First-principles data

crystal; space group; system; theory; result
D8m W₅Si₃; -; (101) surface plane; r²SCAN; adsorption energy of whole H2O in r2SCAN -0.95 eV
Y₂GaS; I4₁/amd; -; r2SCAN+rVV10; bulk modulus 77 GPa